Calculated properties

Calculations on KIn5S8 (space group C2/m, #12) with HSE06 yield a calculated min. direct gap of 2.51 eV.
With r2SCAN, we obtain for the NdTiGe(001) surface (space group P4/nmm, #129) an E_vac − EF of 2.62 eV.
With HSE06, we obtain for spinel iron orthogermanate (temperature: 300) (remark: without scattering by spins, k-mesh untested) a largest eigenvalue of the κl tensor at 300 K (HSE06 + BTE) of 11.89 W/(m K), an isotropic average of κl at 300 K in the absence of isotopic disorder (HSE06 Boltzmann transport calculation) of 11.61 W/(m K), a BTE-calculated a-axis lattice thermal conductivity κL at T = 300 K at the HSE06 level of 11.89 W/(m K), a b-axis lattice thermal conductivity at 300 K (HSE06, phonon BTE) of 11.89 W/(m K) and a lattice thermal conductivity along the c axis at 300 K (BTE, HSE06) of 10.77 W/(m K).
Calculations on CaCdO2 (space group P4/mmm, #123) with r²SCAN0 yield an εs of 14.8.